Calculated properties

the Cu-Co compound Cu7Co in Pmmm was studied in PET-OMat-S (machine-learned potential), where its G_VRH equals 53.88 GPa and its Hill-averaged Young's modulus equals 144.3 GPa.
Within PET-OMAD-S (machine-learned potential), GeS (germanium monosulfide) in R3m is found to have a G_VRH of 31.39 GPa, a Hill-averaged Young's modulus of 78.12 GPa, an elastic modulus C11 of 109.7 GPa, an elastic modulus C12 of 28.87 GPa, an elastic modulus C13 of 38.50 GPa and an elastic modulus C33 of 52.47 GPa.